Within band alignment in G0W0 (on r2SCAN's bands), the InLi$_4$S$_8$SbZn$_2$(021) surface (space group C2) (remark: from the mean of two faces 1.7 eV apart; about 0.6 eV less on a face of like energy) is found to have an ionisation energy by G0W0 at the most stable face of 7.48 eV and an electron affinity by G0W0 of 4.55 eV.
Within G₀W₀@r2SCAN, with the vacuum from r2SCAN, the ordered Ga$_{0.5}$Al$_{1.5}$O$_3$(0001) surface (space group R$\bar{3}$) (remark: from the mean of two faces 0.6 eV apart) is found to have an ionisation energy by G0W0 at the most stable face of 8.60 eV and an electron affinity by G0W0 at the most stable face of 0.41 eV.
Within band alignment in G0W0 (on r2SCAN's bands), the BaK$_2$O$_2$(0001) surface (space group P$\bar{3}$m1) is found to have an ionisation energy by G0W0 at the most stable face of 2.68 eV and an electron affinity by G0W0 of -1.53 eV.
the Ba$_2$CsF$_{13}$LiN$_3$Th$_4$(001) surface (space group Cmmm) was studied in band alignment in G0W0 (on r2SCAN's bands), where its ionisation energy by G0W0 at the most stable face equals 2.46 eV and its electron affinity by G0W0 equals -2.21 eV.